Computed values

1. bare TiN(100) slab, reaction [C2H5O]* + Ru(PhEt)(Et-chd) → [C2H5O]Ru(PhEt)* + Et-chd (Ru(PhEt)(Et-chd) = (1-ethyl-1,4-cyclohexadiene)(ethylbenzene)ruthenium) at a full inhibitor layer of ethanol (bound by EtOH → C2H5O* + ½ H2; 6.7 per nm²), less one molecule per cell,, 1.78 nm² cell, gas at 10 Pa: transition-state theory on rev-vdW-DF2//r2SCAN+rVV10 (remark: not checked against measurements; from a constrained structure, not a true saddle; with estimated vibrations) log10 of the reaction probability per collision (250 °C) -40.8